Computed values

- Na2SiMoN4 [I-4]: r2SCAN Hill shear modulus 49.22 GPa, E$_{VRH}$ 123.8 GPa, single-crystal elastic constant C11 160.5 GPa, single-crystal elastic constant C12 32.28 GPa, single-crystal elastic constant C13 66.16 GPa